Simulation summary

MnCo in #187, (11-20) surface, 7.3-Å-thick slab by DFT-PBEsol (remark: doubtful) => surface energy per unit area 3.9 J m-2
α-Mg3Bi2 in P-3m1, (11-20) surface, 4.7 Å film by MACE-MPA-0+D3(BJ) (machine-learned potential) => surface energy per unit area 0.6 J m-2
HfZrN<sub>2</sub> in #12, (010) surface, 4.8-Å-thick slab by DFT-PBE => surface energy per unit area 2.7 J m-2
CuPt-ordered Ga<sub>2</sub>PAs, (11-20) surface, 7.8-Å-thick slab by PET-OMAD-S (machine-learned potential) => surface energy per unit area 0.7 J m-2
Au<sub>2</sub>SnTe<sub>3</sub> in #44, (100) surface, 6.8-Å-thick slab by DFT-PBE (remark: doubtful: it includes the strain energy of another functional's geometry) => surface energy per unit area 0.2 J m-2
PtCuAl<sub>4</sub> in #67, (110) surface, 4.5-Å-thick slab by PET-OMat-S (machine-learned potential) => surface energy per unit area 1.1 J m-2
ScVGe<sub>2</sub> in #31, (100) surface, 3.7-Å-thick slab by TPSS (remark: doubtful: it includes the strain energy of another functional's geometry) => surface energy per unit area 1.4 J m-2
InScNBi in #156, (11-20) surface, 3.6-Å-thick slab by revPBE (remark: doubtful: it includes the strain energy of another functional's geometry) => surface energy per unit area 0.0 J m-2
MgZrO<sub>3</sub> in #161, (11-20) surface, 5.3-Å-thick slab by DFT-PBE => surface energy per unit area 1.0 J m-2
GaAl5 in C2/m, (100) surface, 6.0 Å film by MACE-MPA-0 (machine-learned potential) => surface energy per unit area 1.0 J m-2
Sc<sub>2</sub>O<sub>3</sub> in #12, (100) surface, 5.6-Å-thick slab by DFT-PBEsol => surface energy per unit area 0.9 J m-2
GeSiO4 in C2221, (110) surface, 14.9 Å film by PBE+D3 (remark: doubtful: it includes the strain energy of another functional's geometry) => surface energy per unit area 1.1 J m-2
Ni<sub>5</sub>Ag<sub>2</sub> in #12, (100) surface, 15.3-Å-thick slab by PET-OMat-S (machine-learned potential) => surface energy per unit area 1.6 J m-2
Al3As2Sb in Imm2, (100) surface, 8.3 Å film by DFT (LDA) (remark: doubtful: it includes the strain energy of another functional's geometry) => surface energy per unit area 0.8 J m-2
hcp Zn in #194, (0001) surface, 12.4-Å-thick slab by DFT-PBEsol (remark: doubtful: it includes the strain energy of another functional's geometry) => surface energy per unit area 0.7 J m-2 [experimental value: surface energy = 0.4 J/m² (single crystal, (0001) face, 298 K, approximate value, cleavage)]
beta-cristobalite SiO2 in I-42d, (110) surface, 10.7 Å film by PET-OMAD-S (machine-learned potential) => surface energy per unit area 2.0 J m-2 [experimental value: SiO2 (amorphous): mean surface energy = 0.259 J/m² (296 K, surface enthalpy, dried precipitated silica gel, heat of solution calorimetry)]
In<sub>2</sub>BPSb<sub>2</sub> in #156, (11-20) surface, 6.3-Å-thick slab by DFT-PBE => surface energy per unit area 0.2 J m-2
Cd2SSe in P4/mmm, (110) surface, 5.5 Å film by DFT-PBEsol => surface energy per unit area 0.3 J m-2
FeTeSe in Pmn21, (100) surface, 3.8 Å film by DFT-PBE (remark: doubtful) => surface energy per unit area 0.7 J m-2
4H-Ag, (0001) surface, 4.8-Å-thick slab by MEAM (force field) => surface energy per unit area 0.8 J m-2 [experimental value: Ag (Fm-3m): mean surface energy = 1.12 J/m² (polycrystal)]
Pd4ZnAl in Pmn21, (100) surface, 6.1 Å film by DFT-PBE (remark: doubtful: it includes the strain energy of another functional's geometry) => surface energy per unit area 1.4 J m-2
CdZnS<sub>2</sub> in #156, (11-20) surface, 7.9-Å-thick slab by PBE+D3 (remark: doubtful: it includes the strain energy of another functional's geometry) => surface energy per unit area 0.6 J m-2
hcp Cu in #194, (0001) surface, 4.1-Å-thick slab by SevenNet-0 (machine-learned potential) => surface energy per unit area 1.3 J m-2 [experimental value: Cu (Fm-3m): mean surface energy = 1.72 J/m² (at melting point)]
Co<sub>2</sub>NiSi<sub>6</sub> in #164, (11-20) surface, 3.8-Å-thick slab by r²SCAN+rVV10 => surface energy per unit area 1.9 J m-2
CoCu in P-6m2, (11-20) surface, 6.2 Å film by DFT-PBE => surface energy per unit area 1.9 J m-2
HfZr<sub>2</sub>N<sub>3</sub> in #164, (10-10) surface, 8.4-Å-thick slab by WC (remark: doubtful: it includes the strain energy of another functional's geometry) => surface energy per unit area 2.9 J m-2
alpha-quartz BeF<sub>2</sub> in #152, (0001) surface, 12.2-Å-thick slab by DFT-PBE (remark: doubtful: it includes the strain energy of another functional's geometry) => surface energy per unit area 1.1 J m-2
LaPd<sub>2</sub>In in #194, (10-10) surface, 12.0-Å-thick slab by SevenNet-l3i5 (machine-learned potential) => surface energy per unit area 1.0 J m-2
cubic double perovskite Ba<sub>2</sub>YNbO<sub>6</sub>, (110) surface, 9.0-Å-thick slab by DFT (r2SCAN) => surface energy per unit area 1.4 J m-2
NiAl<sub>6</sub> in #166, (11-20) surface, 7.0-Å-thick slab by DFT-PBEsol => surface energy per unit area 1.3 J m-2
tr3-CaSi<sub>2</sub>, (10-11) surface, 12.9-Å-thick slab by PET-OMat-S (machine-learned potential) => surface energy per unit area 0.9 J m-2
Mo<sub>3</sub>CrN<sub>4</sub> in #164, (10-10) surface, 9.8-Å-thick slab by DFT (r2SCAN) (remark: doubtful) => surface energy per unit area 2.2 J m-2